First-principles data

[Stillinger-Weber (force field)] CdZn3Se3Te (Pmm2), +1.2% uniaxial strain along [010]: volume = 25.5 Å3/atom
[r²SCAN] Sr2CaSe3 (P-3m1): harmonic mean of the directional hole effective masses = 0.453 m_e, Voigt–Reuss–Hill shear modulus = 31.47 GPa, E_Hill = 77.19 GPa, c11 = 86.19 GPa, c12 = 24.11 GPa